{"formula": "Si3Ge (P-4m2) doped with boron to 1.9×10²⁰ cm⁻³ (1.56% of the germanium sites)", "case": "periodically doped ordered alloy, neutral impurities, r2SCAN cell parameters from before doping, excluding SOC", "xc": "TASK on r2SCAN geometries", "remark": "not checked against measurements", "Fermi level below the valence band edge (undoped host with as many holes in rigid bands) [eV]": 0.138, "density of states at the Fermi level (undoped host with as many holes in rigid bands) [per eV per cm³]": 2.3e+21}
{"formula": "clean AlN(10-10)", "case": "surface N atom (bonded to 4 Al; 0.8 Å below the surface's top heavy atom; one of 6 alike)", "xc": "HSE06 ΔSCF on r2SCAN+rVV10 geometries", "remark": "its lab check passed, but had no case like this", "core-level N 1s binding energy (from the vacuum level, calibrated to one measured line) [eV]": 401.72, "core-level N 1s binding-energy shift (relative to the substrate's own line) [eV]": 0.60}
{"formula": "the gas-phase reaction HfCp(NMe2)3 + NH3 → HfCp(NH2)(NMe2)2 + HNMe2", "xc": "transition-state theory on PBE0-D3(BJ)", "remark": "not checked against measurements; the barrier from the reactants' complex may be much higher", "log10 of the rate per molecule in s⁻¹ under 100 Pa of the co-reactant (200 °C)": -1.8, "log10 of the rate per molecule in s⁻¹ under 100 Pa of the co-reactant (300 °C)": -1.2, "log10 of the rate per molecule in s⁻¹ under 100 Pa of the co-reactant (400 °C)": -0.7}
{"formula": "Si", "case": "interstitial Zr atom, lowest-energy structure taken separately for each charge", "xc": "r2SCAN", "remark": "the spin is unsure", "relaxation volume (charge +2, Fermi level at the valence band top) [Å³]": 18.3, "relaxation volume (charge +2, Fermi level at the conduction band bottom) [Å³]": 12.6, "slope of the formation energy with tensile biaxial strain in the (001) plane (charge +2, Fermi level at the valence band top) [meV/%]": -140, "slope of the formation energy with tensile strain under uniaxial stress along [110] (charge +2, Fermi level at the valence band top, minimum over orientations) [meV/%]": -71, "slope of the formation energy with tensile strain under uniaxial stress along [110] (charge +2, Fermi level at the valence band top, maximum over orientations) [meV/%]": -61}
{"formula": "α-O2Te", "case": "Ga replacing Te", "xc": "r2SCAN with HSE06 band edges", "remark": "a lower state may be missing; a further charge may be stable; the carriers may be the host's own; a charge may not be stable", "lowest stable charge [e]": -3}
{"formula": "amorphous In-Ga oxide (In:Ga = 2:1)", "case": "In atom (bonded to 6 O; 3.93 Å from the defect) at interstitial H (charge +1; as a hydroxyl; nearest metals Ga at 2.5 Å, Ga at 2.6 Å, Ga at 2.6 Å, In at 2.8 Å and In at 2.9 Å)", "xc": "r2SCAN", "remark": "not checked against measurements; a learned potential made the glass; without the cell's charged background, about 0.2 eV higher per unit of positive charge; with the core hole its sign may differ", "initial-state In 1s binding-energy shift (relative to its element's mean in the defect-free film) [eV]": 0.09, "initial-state In 1s binding-energy shift (relative to the same atom without the defect) [eV]": -0.05}
{"formula": "polar orthorhombic (Pca21) HfO2 with Si on 6.25% of the cation sites", "case": "(001) film, -3% biaxial strain, Hf30Si2O64 SQS cell, single domain, axis 1 = long axis, axis 3 ∥ P (fluorite reference)", "xc": "LDA", "remark": "not checked against measurements", "elastic constant C11 [GPa]": 490, "elastic constant C22 [GPa]": 395, "elastic constant C33 [GPa]": 400, "elastic constant C23 [GPa]": 170, "elastic constant C13 [GPa]": 156, "elastic constant C12 [GPa]": 227}
{"formula": "the gas-phase dissociative electron attachment e⁻ + AlH3 → AlH2⁻ + H", "xc": "PBE0-D3(BJ)//ωB97X-D3(BJ)", "remark": "not checked against measurements", "thermochemical threshold energy at 0 K [eV]": 2.38}
{"formula": "N2OSi2", "sg": "Cmc21, orthorhombic", "case": "Al replacing Si complexed with a missing O atom, charge 0, spin 1/2, about C1 symmetry, nucleus: O with 2 Si at 1.62 to 1.63 Å, 3.72 Å from the atom with the most spin, mean of 2 alike", "xc": "PBEsol on HSE06 geometries", "remark": "this charge is never the stable one", "isotropic ¹⁷O hyperfine coupling a [MHz]": -4.79, "axial ¹⁷O hyperfine coupling b (A∥ = a + 2b) [MHz]": -0.59, "quadrupole coupling eQVzz/h of ¹⁷O [MHz]": -5.10, "net spin on the atom (in its Voronoi cell) [electrons]": 0.004}
{"formula": "a-In–Ga–Zn–O with cation ratio In:Ga:Zn = 1:1:4", "case": "O atom (bonded to 1 Ga and 2 Zn; 3.33 Å from the defect) at interstitial H (charge -1; as H on metal; nearest metals In at 1.8 Å, Ga at 2.4 Å, Zn at 2.6 Å, Zn at 2.7 Å and Ga at 3.3 Å)", "xc": "r2SCAN", "remark": "such values missed their lab check; a learned potential made the glass; usually not the lowest form at this charge", "quadrupole coupling C_Q of ¹⁷O [MHz]": 5.42, "field-gradient asymmetry η": 0.52}
{"formula": "Y-doped wurtzite GaN with Y on 16.7% of cation sites", "case": "(0001) film, -1% epitaxial strain, one Ga40Y8N48 SQS supercell", "xc": "r2SCAN+rVV10", "effective coordination number of Ga": 4.0, "mean bond length of Ga [Å]": 1.951, "effective coordination number of Y": 4.0, "mean bond length of Y [Å]": 2.205, "effective coordination number of N": 3.8, "mean bond length of N [Å]": 1.970}
{"formula": "a free-standing (111) film of 5 cation layers cut from polar orthorhombic (Pca21) Hf0.5Zr0.5O2", "case": "polar axis c, Hf and Zr in alternate planes, 1×2 cell, with 1 × (F⁻ added on the positive face and O replaced by F on the negative face) per 91 Å² cell", "xc": "one-shot HSE06 on r2SCAN+rVV10 orbitals and geometries", "remark": "not checked against measurements; the k-mesh can miss a band edge", "electron affinity (from the bulk band edge, polarization's positive face) [eV]": 2.14, "electron affinity (from the bulk band edge, polarization's negative face) [eV]": 2.71}
{"formula": "amorphous In-Ga-O with In:Ga = 1:5", "case": "Ga atom (bonded to 6 O; 3.63 Å from the defect) at an O vacancy (charge 0; the missing O was bonded to 1 In and 3 Ga; nearest metals Ga at 1.3 Å, In at 2.2 Å, Ga at 2.4 Å, Ga at 3.0 Å and In at 3.5 Å)", "xc": "HSE06 on r2SCAN geometries", "remark": "such values missed their lab check; a learned potential made the glass", "quadrupole coupling C_Q of ⁷¹Ga [MHz]": -11.0}
{"formula": "SiH2(NMe2)2 adsorbed on hydroxylated α-Al2O3(0001), with 15.3 bridging OH per nm²", "case": "0.73 intact molecules per nm²", "xc": "r2SCAN+rVV10", "deformation energy of the surface [eV]": 0.05, "deformation energy of the adsorbate [eV]": 0.29, "interaction energy of the deformed adsorbate and surface [eV]": -1.02, "nonlocal dispersion term of the adsorption energy [eV]": -0.48}
{"formula": "reaction GeF3Br⁺(g) → GeF3⁺(g) + Br(g)", "xc": "ωB97M-V//ωB97X-D3(BJ)", "remark": "not checked against measurements", "dissociation energy at 0 K [eV]": 1.73}
{"formula": "HfF4(100) with one added HfF4 unit", "case": "reaction Hf* + 4 F* + 3 Hacac(g) → HfF(acac)3(g) + 3 HF(g) at the added Hf atom (originally bonded to 6 F), 1.52 nm² slab cell", "xc": "RPBE//r2SCAN+rVV10", "remark": "r2SCAN+rVV10 missed its lab check on which materials etch", "overall reaction energy per atom removed [eV]": 0.85}
{"formula": "ScAl7N8", "sg": "Cm", "case": "Si on N's site, an ordered alloy, on the 2a site with 4 Al neighbours at a mean 1.94 Å", "xc": "r2SCAN", "distance from the Si atom to its nearest neighbour, N (charge +5) [Å]": 1.77, "displacement of the Si atom from the lattice site (charge +5) [Å]": 1.53, "distance from the Si atom to its nearest neighbour, Al (charge +1) [Å]": 2.33, "displacement of the Si atom from the lattice site (charge +1) [Å]": 0.18, "distance from the Si atom to its nearest neighbour, Al (charge 0) [Å]": 2.26, "displacement of the Si atom from the lattice site (charge 0) [Å]": 0.12}
{"formula": "GaInO4Zn", "sg": "P2/m, monoclinic", "case": "Ir replacing Ga, Ga and Zn ordered in rows, charge +3, spin 1/2, about Cs symmetry, nucleus: Ga with 4 O at 1.85 to 1.94 Å, 3.24 Å from the atom with the most spin", "xc": "DD-PBE0 on HSE06 geometries", "quadrupole coupling eQVzz/h of ⁶⁹Ga [MHz]": 16.8, "net spin on the atom (in its Voronoi cell) [electrons]": 0.000}
{"formula": "gaseous Ru(CO)2(PF3)⁻", "case": "doublet, anion of: dicarbonyl(trifluorophosphine)ruthenium", "xc": "ωB97X-D3(BJ)", "Hirshfeld charge on the Ru atom [e]": -0.05, "Hirshfeld charge on each carbonyl ligand [e]": -0.33, "Hirshfeld charge on the trifluorophosphine ligand [e]": -0.29, "Hirshfeld spin population on the Ru atom": 0.62, "Hirshfeld spin population on each carbonyl ligand": 0.14, "Hirshfeld spin population on the trifluorophosphine ligand": 0.11}
{"formula": "t-PbTiO3(001) (space group P4mm) between TiN(001) electrodes in short circuit", "case": "16 cation planes thick, ending in TiO2 below and PbO above, rock-salt TiN strained to fit the film, abrupt single-domain model, at the top electrode", "xc": "r2SCAN+rVV10", "remark": "this method missed its lab check; the electrode is strained by up to 8.1%; sensitive to the k-mesh; carriers spilled into the film in r2SCAN+rVV10, so barriers and fields reflect a pinned band edge, not the interface; includes any change in the interface's bonding", "change in the electron barrier on polarization switching (pointing away from the electrode minus toward it) [eV]": 0.10, "change in the electron barrier on polarization switching (pointing away from the electrode minus toward it, scaled to a thick film) [eV]": 0.11, "effective screening length [Å]": 0.005}
{"formula": "gas-phase dissociative ionization e⁻ + Mg(tBu)Cl → Mg(tBu) + Cl⁺ + 2 e⁻", "xc": "ωB97M-V//ωB97X-D3(BJ)", "remark": "not checked against measurements", "thermochemical threshold energy at 0 K [eV]": 17.83}
{"formula": "hydroxylated (001)-oriented monoclinic HfO2 surface with 7.6 × 10¹⁴ bridging OH/cm²", "case": "band of the bend of OH bonded to three Hf (mixed with the bend of OH bonded to two Hf; antisymmetric Hf-O stretch of O bonded to three Hf; the lower in wavenumber of 2 such; one mode per cell) at the reacting site after the step O-H* + HfCl4 → O-HfCl3* + HCl, 1.1 nm² per periodic cell", "xc": "r2SCAN+rVV10", "remark": "not checked against measurements; the product may have lower forms; less sure, as it couples to atoms that were held", "infrared intensity (per cell, field normal to the surface) [km/mol]": 0.0}
{"formula": "bare copper(111)", "case": "reaction [C2H3O2]* + AlMe2(OiPr) → Me* + [C2H3O2]AlMe(OiPr)* (AlMe2(OiPr) = isopropoxodimethylaluminium) at a full inhibitor layer of acetic acid (bound by AcOH → C2H3O2* + ½ H2; 6.7 per nm²), less one molecule per cell,, in-plane cell area 1.48 nm²", "xc": "rev-vdW-DF2//r2SCAN+rVV10", "remark": "not checked against measurements", "transition-state energy (relative to the separated reactants) [eV]": -0.40, "activation barrier (from the adsorbed state) [eV]": 0.57, "reaction energy (from the separated reactants to the adsorbed products) [eV]": -1.89}
{"formula": "reaction Co(acac)2(g) + 2 SiH3N(CH3)2(g) → CoSi2(s) + 2 CH3NCH2(g) + 3 C2H2(g) + 4 CO(g) + 8 H2(g)", "case": "acac: acetylacetonate", "xc": "RPBE//rev-vdW-DF2", "remark": "this method missed its lab check, putting depositions too far uphill", "electronic reaction energy [eV]": 12.55, "reaction free energy with each gas at 1 bar (200 °C) [eV]": 1.38, "reaction free energy with each gas at 1 bar (300 °C) [eV]": -0.56, "reaction free energy with each gas at 1 bar (400 °C) [eV]": -2.51}